CeYAg4In2 (No. 123); MVS; total magnetic moment per atom: 0.1 μB per atom
IrCoGe2 (P4/mmm); DFT-PBEsol; total magnetic moment per atom: 0.1 μB per atom
V3PO7, film with its surfaces parallel to the (11-20) planes, around 8 Å in thickness, indices relative to the ordered structure's axes, outermost V exchanged for Ti; PBEsol+U; total magnetic moment per atom: 0.5 μB per atom
Rb2NaMnF6, (100) film, about 12 Å thick, with H for the outermost F; HSE12; total magnetic moment per atom: 0.4 μB per atom
LuCoH3 (No. 63), (1 0 0) surface, 3.5 Å thin film; DFT-r2SCAN; total magnetic moment per atom: 0.2 μB per atom
FePt2Au (No. 123); DFT (LDA); total magnetic moment per atom: 0.8 μB per atom
Fe3Ni5 (R3m), (11-20) surface, 6.2 Å film; DFT-r2SCAN; total magnetic moment per atom: 1.6 μB per atom
TmAl3 (Pm-3m), (111) surface, 7.2 Å film; DFT-PBEsol; total magnetic moment per atom: 0.3 μB per atom